Calculated properties

Calculations on the aqueous cleavage of the Si-O bond of SiF3-OSi(OH)3 (a cluster model of SiO2) by water (helped by NH3) (3 further explicit waters, etchant at 1 mol/L, associative path) with ωB97M-V/SMD//B3LYP-D4 (remark: this method missed its lab check) yield a ΔE‡_elec(gas) contribution to ΔG‡ (25 °C) of 131.1 kJ mol⁻¹, a continuum solvation component of the Gibbs free energy barrier at 25 °C of -67.5 kJ mol⁻¹, a zero-point component ΔE_ZPE of the Gibbs activation energy at 25 °C of -7.9 kJ mol⁻¹, a thermal contribution to the activation enthalpy (excluding zero-point energy) at 25 °C of -7.4 kJ mol⁻¹ and a −TΔS‡ at 25 °C of 16.4 kJ mol⁻¹.

Calculations on OH⁻-mediated Si–O bond scission in the SiO₂ model cluster Si(OH)₃-OSiF₃ in water (with 3 extra explicit water molecules and 1 M etchant, via an associative route) with ωB97M-V/SMD//B3LYP-D4 (remark: this method missed its lab check) yield a ΔE‡_elec(gas) contribution to ΔG‡ (25 °C) of 49.7 kJ mol⁻¹, a continuum solvation component of the Gibbs free energy barrier at 25 °C of 1.3 kJ mol⁻¹, a zero-point component ΔE_ZPE of the Gibbs activation energy at 25 °C of -4.0 kJ mol⁻¹, a thermal contribution to the activation enthalpy (excluding zero-point energy) at 25 °C of -4.5 kJ mol⁻¹ and a −TΔS‡ at 25 °C of 9.9 kJ mol⁻¹.

Calculations on Ge-Si bond oxidation in SiGe (modeled as a GeH₂(SiH₃)-SiH₃ cluster) by peracetic acid (PAA) in aqueous solution (microsolvated by 3 additional waters, 1 mol/L etchant, concerted oxidation) with ωB97M-V/SMD//B3LYP-D4 (remark: this method missed its lab check; ωB97M-V's barriers for Ge and SiGe are far above those from measured etch rates) yield a ΔE‡_elec(gas) contribution to ΔG‡ (25 °C) of 107.0 kJ mol⁻¹, a continuum solvation component of the Gibbs free energy barrier at 25 °C of -45.8 kJ mol⁻¹, a zero-point component ΔE_ZPE of the Gibbs activation energy at 25 °C of -0.5 kJ mol⁻¹, a thermal contribution to the activation enthalpy (excluding zero-point energy) at 25 °C of -1.2 kJ mol⁻¹ and a −TΔS‡ at 25 °C of 53.4 kJ mol⁻¹.

Calculations on the aqueous cleavage of the Si-O bond of Si(OPO(OH)2)(OSiH3)2-OSiH3 (a cluster model of SiO2) by HF with H3O⁺ (1 M pre-complexed etchant, +3 explicit H2O, associative route) with ωB97M-V/SMD//B3LYP-D4 (remark: this method missed its lab check) yield a ΔE‡_elec(gas) contribution to ΔG‡ (25 °C) of -74.6 kJ mol⁻¹, a continuum solvation component of the Gibbs free energy barrier at 25 °C of 41.5 kJ mol⁻¹, a zero-point component ΔE_ZPE of the Gibbs activation energy at 25 °C of 13.9 kJ mol⁻¹, a thermal contribution to the activation enthalpy (excluding zero-point energy) at 25 °C of -4.7 kJ mol⁻¹ and a −TΔS‡ at 25 °C of 69.5 kJ mol⁻¹.